Computed values

| Crystal | Symmetry | Functional | Bandgap (r2SCAN, SOC included) [eV] |
|---|---|---|---|
| HgPbAg2Cl6 | R3, #146 | r2SCAN+SOC | 1.93 |